Simulation summary

rev-vdW-DF2//r2SCAN+rVV10 run on Si(100)-(2×1), with one H on each dimer atom, etch step (*Si)2SiH2 → the surface without it + SiH2(g) (SiH2 leaving; once the site has reacted with 1 H2), 1.18 nm² cell (remark: r2SCAN+rVV10 missed its lab check on barriers; no saddle was found) finished: activation energy = 4.41 eV
B3LYP-D4/C-PCM run on first transition state in the aqueous cleavage of the Ge-H bond of Ge(SiH3)(OH)2-H (a cluster model of SiGe) by F⁻, 3 further explicit waters, etchant at 1 mol/L, associative path; at this point: Ge-F forms finished: Ge(central)–H(leaving) bond length = 1.536 Å, imag. freq. (abs. value) = 44 cm⁻¹, forming Ge–F bond distance = 2.539 Å, angle of the bond being formed to the leaving-group bond = 82 deg